Calculated properties

| crystal | space group | case | functional | remark | smallest-magnitude principal value of the ⁷³Ge hyperfine tensor [MHz] | ⁷³Ge hyperfine principal value A2 (ordered by magnitude) [MHz] | germanium-73 hyperfine interaction along the principal axis of strongest coupling [MHz] |
|---|---|---|---|---|---|---|---|
| diamond-cubic Ge | Fd-3m | Fe on Ge's site, at the measured lattice, charge -2, spin 2, about D2d symmetry, nucleus: Ge with 4 Ge at 2.44 to 2.45 Å, 7.99 Å from the atom with the most spin, mean of 4 alike | HSE06 | the isotropic part lacks core polarization | -0.70 | -0.71 | -0.80 |
| zinc-blende Si0.5Ge0.5 | - | Zn(Si) defect, an ordered alloy, charge -1, spin 1/2, about Cs symmetry, nucleus: Ge with 3 Si at 2.38 to 2.39 Å and 1 Zn at 2.50 Å, with the most spin | HSE06 | probably depends on the cell's size; the isotropic part lacks core polarization | -25.3 | -25.4 | -66.3 |
| baddeleyite (zirconia) | - | Ge(Zr)–Al(Zr) center, charge 0, spin 1/2, about C1 symmetry, nucleus: Ge with 4 O at 1.80 to 1.83 Å, part of the defect, 2.7 Å from the atom with the most spin | HSE06 | a lower, rearranged state exists; the isotropic part lacks core polarization | 3.32 | 3.53 | 3.90 |
| alpha-quartz germanium dioxide | P3121, #152 | Si(Ge)–F(O) center, charge 0, spin 1/2, about C1 symmetry, nucleus: Ge with 3 O at 1.77 to 1.78 Å, with the most spin | HSE06 | this charge is never the stable one; the isotropic part lacks core polarization | -749 | -750 | -809 |
| cubic Y2O3 | Ia-3 | Ge on Y's site next to a vacancy of O, charge 0, spin 1/2, on the Y site with 6 O at a mean 2.28 Å, about C1 symmetry, nucleus: Ge with 2 O at 1.92 Å, part of the defect and with the most spin | HSE06 | this charge is never the stable one; the isotropic part lacks core polarization | -197 | -200 | -250 |